Simulation summary

[PBEsol] Ta4VC4 [I4/m]: density of states within about 0.4 eV of the Fermi level = 0.395 states/eV per atom
[PBEsol] Ni3Au [I4/mmm], lithium substituting for nickel (LiNi) (site 1 of 2), 16.7% Li substitution: density of states within about 0.4 eV of the Fermi level = 1.412 states/eV per atom, spin polarisation near the Fermi level = -39.14 %, net spin moment of the cell = 1.948 μB, largest spin moment on one atom = 0.421 μB
[PBEsol] Y4C5 [Pbam]: density of states within about 0.4 eV of the Fermi level = 0.362 states/eV per atom
[rev-vdW-DF2] Hf5Si3 [P63/mcm], indium substituting for hafnium (InHf) (15-fold site), sublattice concentration 1/20: density of states within about 0.4 eV of the Fermi level = 0.519 states/eV per atom
[HSE06] Sc6PtCu5 [Cmmm], neutral platinum on the copper site (PtCu) (site 1 of 3), 36-site supercell: density of states within about 0.4 eV of the Fermi level = 0.501 states/eV per atom
[r²SCAN+D3(BJ)] SrWGaO5 [C2/c], tantalum substituting for tungsten (TaW), sublattice concentration 1/4: density of states within about 0.4 eV of the Fermi level = 0.262 states/eV per atom
[rVV10] Ta3CrSe8 [P-6m2], antimony substituting for tantalum (SbTa) (site 2 of 2), sublattice concentration 1/9 (remark: not the ground state): density of states within about 0.4 eV of the Fermi level = 0.604 states/eV per atom, spin polarisation near the Fermi level = 14.47 %, largest spin moment on one atom = 2.377 μB
[r²SCAN+SOC] TiS [P63/mmc], Se substituting for S, 12.5% Se: density of states within about 0.4 eV of the Fermi level = 0.629 states/eV per atom
[vdW-DF-cx] Ba2Ti6O13 [C2/m], yttrium substituting for titanium (YTi) (site 3 of 3), sublattice concentration 1/12: density of states within about 0.4 eV of the Fermi level = 0.297 states/eV per atom
[r2SCAN] TaNbMo2C2 [P3m1]: density of states within about 0.4 eV of the Fermi level = 0.370 states/eV per atom
[HSE03] Zr3TiTe8 [C2/m], neutral F interstitial, 24-atom cell: density of states within about 0.4 eV of the Fermi level = 0.218 states/eV per atom
[PBEsol] Ca5InSi2 [Fmmm], neutral silicon vacancy defect (VSi), 32-site supercell: density of states within about 0.4 eV of the Fermi level = 0.581 states/eV per atom
[r²SCAN+rVV10] Pt7Cu [Fm-3m]: density of states within about 0.4 eV of the Fermi level = 1.118 states/eV per atom
[r2SCAN] AuCu4Mg4 [I4/mmm]: density of states within about 0.4 eV of the Fermi level = 0.294 states/eV per atom
[HSE06] A15 Nb3Al [Pm-3n]: density of states within about 0.4 eV of the Fermi level = 1.010 states/eV per atom
[HSE06] W2VSnS8 [Cm], molybdenum substituting for tungsten (Mo(W)) (site 1 of 2), sublattice concentration 1/4: density of states within about 0.4 eV of the Fermi level = 0.260 states/eV per atom
[HSE06] Zr4Ta4Rh [I4/mmm]: density of states within about 0.4 eV of the Fermi level = 0.914 states/eV per atom, energy of mixing from Zr8Rh and Ta8Rh in the I4/mmm structure = 196.5 meV/atom
[r2SCAN] ordered Ta0.2Nb0.8N [Cm], oxygen substituting for nitrogen (ON) (site 4 of 5), 6.67% O substitution (remark: doubtful: the average over energy may be far from the value at the Fermi level itself, and can even change the other way): density of states within about 0.4 eV of the Fermi level = 0.095 states/eV per atom
[HISS] Hf2GeSb [P63/mmc]: density of states within about 0.4 eV of the Fermi level = 0.360 states/eV per atom
[r²SCAN+SOC] PdAuAg6 [P-6m2], neutral Ag vacancy (site 2 of 2), 24-atom cell: density of states within about 0.4 eV of the Fermi level = 0.283 states/eV per atom
[OFR2] Ti2AlN MAX phase: density of states within about 0.4 eV of the Fermi level = 0.439 states/eV per atom
[PBEsol] In3S4 [I41/amd], Bi substituting for In (4-fold site), 1 in 12: density of states within about 0.4 eV of the Fermi level = 0.302 states/eV per atom
[r2SCAN] Ca3Pt2Ni7 [R-3m], neutral nickel on the platinum site (NiPt), 36-site supercell: density of states within about 0.4 eV of the Fermi level = 0.820 states/eV per atom, spin polarisation near the Fermi level = -43.55 %, largest spin moment on one atom = 0.580 μB
[PBEsol] A15 Mo3Si [Pm-3n], Cd substituting for Mo, 1 in 24 (remark: doubtful: the average over energy may be far from the value at the Fermi level itself, and can even change the other way): density of states within about 0.4 eV of the Fermi level = 0.516 states/eV per atom
[vdW-DF3-opt2] Mg3PdAl3SnGe [P-6]: density of states within about 0.4 eV of the Fermi level = 0.259 states/eV per atom, energy of mixing from Mg3PdAl3Ge2 and Mg3PdAl3Sn2 in the P-62m structure = 7.715 meV/atom
[r2SCAN] Ni3Cu2Ga [Cmmm], neutral Ni vacancy (next to 6 Cu, 2 Ga and 4 Ni), 36-atom cell: density of states within about 0.4 eV of the Fermi level = 0.659 states/eV per atom
[r²SCAN+D3(BJ)-ATM] HfZr2B6 [P6/mmm]: density of states within about 0.4 eV of the Fermi level = 0.093 states/eV per atom
[optB86b-vdW] MnHgTe2 [R-3m]: density of states within about 0.4 eV of the Fermi level = 0.564 states/eV per atom, spin polarisation near the Fermi level = -5.47 %, largest spin moment on one atom = 3.133 μB
[BEEF-vdW] Nb5As4 [I4/m], Cr substituting for Nb (12-fold site), 1 in 15: density of states within about 0.4 eV of the Fermi level = 0.463 states/eV per atom
[r²SCAN+rVV10] Ca2CoNi3As4 [C222]: density of states within about 0.4 eV of the Fermi level = 0.465 states/eV per atom, spin polarisation near the Fermi level = -8.38 %, largest spin moment on one atom = 1.505 μB
[HSE06] Ta8Cr [I4/mmm]: density of states within about 0.4 eV of the Fermi level = 1.012 states/eV per atom
[r²SCAN+SOC] Zr6CoSn2 [P-62m], sodium substituting for zirconium (NaZr) (13-fold site), sublattice concentration 1/18: density of states within about 0.4 eV of the Fermi level = 0.914 states/eV per atom